First-principles data

Formula & System & Theory & Remark & Minimum Ti–Si bond length [Å] & Longest Ti–Si bond [Å] & Distance from surface Ti to the bonded N atom of the adsorbate [Å] & Distance from surface Ti to the bonded O atom of the adsorbate [Å] & Distance from surface Ti to the bonded C atom of the adsorbate [Å] \\
\hline
pristine (001) facet of C54-type TiSi$_{2}$ & surface Ti atom (bonded to 6 Si, and to N, O and C of the adsorbate; level with the adsorbate-free surface's top heavy atom) beside reacted Co(CO)3(NO) (split into C3CoO3 (on Si and Ti), N (on Si and Ti) and O (on Si and Ti)), coverage 0.64 per nm² & r²SCAN+rVV10 & the thin slab distorts; the surface is metastable, as it has a lower form; other products may be lower & 2.57 & 2.91 & 2.06 & 2.43 & 2.59 \\